According to r2SCAN meta-GGA, calcio-olivine (Ca2SiO4) has a lattice thermal conductivity along b at 300 K by the Boltzmann equation in r2SCAN of 8.11 W/(m K), a lattice thermal conductivity along c at 300 K by the Boltzmann equation in r2SCAN of 8.93 W/(m K), a free path beyond which half of the heat is carried at 300 K by the Boltzmann equation in r2SCAN of 30.8 nm, a mean lattice thermal conductivity with one isotope of each element at 300 K by the Boltzmann equation in r2SCAN of 7.55 W/(m K), a share of the heat-carrying phonons' scattering that is by four-phonon collisions at 300 K by the Boltzmann equation in r2SCAN of 4.2 % and a lattice thermal conductivity in its best direction at 300 K by the Boltzmann equation in r2SCAN of 8.93 W/(m K).